Calculated properties

harmonic transition-state theory on RPBE//rev-vdW-DF2 predicts that the reaction Ru(Me-amd)2(CO)2* → Ru(Me-amd)(CO)2* + Me-amd* on Ru(10-15) precovered with 5.9 CH3 per nm² (1.69 nm² cell, Me-amd: N,N'-dimethylacetamidinate) (remark: the layer rearranges into a higher form than its reference, and a lower one may exist; the search may have missed a lower arrangement of the layer; may be too fast, as any rise to the separated fragments isn't counted) has a common logarithm of the reaction probability per surface collision from the gas phase at 300 °C, layer blocking not included of -44.2.